Simulation summary

| Crystal | Space group | Case | Method | Remark | Result |
|---|---|---|---|---|---|
| polar dissociation of an isolated AuF3 molecule to AuF2⁺ and F⁻ by electron impact | - | - | ωB97M-V//ωB97X-D3(BJ) | not checked against measurements | thermochemical threshold at 0 K 10.45 eV |
| interstitial C at the coincidence interface of Si-terminated CoSi2(111) with β-Si3N4(0001) | - | most stable site, one solute atom per 0.49 nm², matched at 4:1 surface cells, rotated by 0°, Si3N4 strained by -1.2% and -1.2% | r2SCAN meta-GGA | an idealized interface, with no sites tried inside the Si3N4 | shortest C-Si distance from the solute 1.76 Å; shortest C-Co distance from the solute 2.02 Å; Bader charge of the C solute -2.38 e; on-site moment of the C solute by Hirshfeld population analysis 0.00 Bohr magnetons; Voronoi cell volume of the C solute 9.9 Å^3 |
| amorphous Al2O3 layer on beta-Ga2O3(-201) | - | Al atom (bonded to 4 O at 1.77 to 1.85 Å; 3.9 Å into the amorphous Al2O3 from the interface) in a stack | PBEsol ΔSCF on HSE06 geometries | atoms' shifts narrowly missed their lab check; one small model of the interface; the glass has partly ordered; the frozen core made Al's shifts 12% off in test molecules | Al 2p CLS vs. mean BE inside a-Al2O3 0.24 eV; initial-state ΔBE(Al 2p) vs. mean line in the a-Al2O3 interior 0.26 eV; core-hole screening contribution to the Al 2p shift with respect to the average line in the interior of the amorphous Al2O3 -0.02 eV |
| c-In2O3 | - | F in an interstitial position (F_{i}), ground-state configuration in each charge state | HSE06 hybrid DFT | not checked against measurements | E_f(strained) − E_f(unstrained) for q = -1 at E_F = E_VBM, hydrostatic ΔV/V_0 = -1.5% 111 meV; E_f(strained) − E_f(unstrained) for q = -1 at E_F = E_VBM, hydrostatic ΔV/V_0 = +1.5% -108 meV; strain-induced change in formation energy of the defect in charge state -1 with the Fermi level at the valence band maximum, most favourable orientation, (001) biaxial strain of -2% 146 meV; strain-induced change in formation energy of the defect in charge state -1 with the Fermi level at the valence band maximum, most favourable orientation, (001) biaxial strain of +2% -149 meV; strain-induced shift in formation energy for the lowest-energy defect orientation, uniaxial stress along [110], -1% strain, q = -1, E_F = E_VBM 2 meV; strain-induced shift in formation energy for the lowest-energy defect orientation, uniaxial stress along [110], +1% strain, q = -1, E_F = E_VBM -46 meV |
| an isolated pair of neutral Mn and Kr atoms | - | lowest electronic state found, relative to the separate atoms | scalar-relativistic r²SCAN | not checked against measurements | interaction potential at an internuclear distance of 0.25 Å 9370.0 eV; interaction potential at an internuclear distance of 0.3 Å 6170.9 eV; interaction potential at an internuclear distance of 0.35 Å 4187.7 eV; interaction potential at an internuclear distance of 0.4 Å 2853.9 eV; interaction potential at an internuclear distance of 0.45 Å 2017.6 eV; interaction potential at an internuclear distance of 0.5 Å 1477.0 eV |
| RuAl | Pm-3m | N trapped at a vacancy of Al, N next to 1 Al and 4 Ru, one Ru atom moved from its own site to a site of Al, including the vacancy's formation, N taken from NH3 with release of H2, removed Al referred to the pure element | RPBE on rescaled r²SCAN geometries | not checked against measurements | solution energy without ZPE correction 4.77 eV; solution energy including r2SCAN zero-point energy 4.38 eV |
| amorphous Ga2O3 | - | O atom (bonded to 3 Ga; 2.91 Å from the defect) at interstitial H (charge -1; as H on metal; nearest metals Ga at 1.6 Å, Ga at 2.5 Å, Ga at 2.6 Å, Ga at 2.8 Å and Ga at 3.7 Å) | r2SCAN meta-GGA | not checked against measurements; a learned potential made the glass; usually not the lowest form at this charge; includes a lasting rearrangement of the glass; without the cell's charged background, about 0.2 eV higher per unit of positive charge; with the core hole its sign may differ | O 1s binding energy shift in the initial-state approximation, relative to the O mean in the pristine film 0.25 eV; O 1s binding energy shift in the initial-state approximation, relative to the same atom without the defect 0.05 eV |
| W | Im-3m | randomly distributed Si_W substitutional defects, 12.0 for every 100 atomic sites of the perfect crystal | DFT (PBEsol) | - | d_min(Si–Si) 2.66 Å; d_min(Si–W) 2.60 Å; d_min(W–W) 2.62 Å |